Cr₂SeSCl₂ in Pmm2 was studied in r²SCAN+rVV10, where its net magnetic moment equals 1.00 μB per atom.

Within DFT-r2SCAN, V₂NiGa in Immm is found to have a field gradient Vzz (V) of -1.31 ×10²¹ V/m², a field gradient's asymmetry (V) of 0.22, a quadrupole coupling size (V) of 1.64 MHz, a highest NQR line (V) of 0.351 MHz, a field gradient Vzz (Ni) of -3.71 ×10²¹ V/m² and a field gradient's asymmetry (Ni) of 0.81.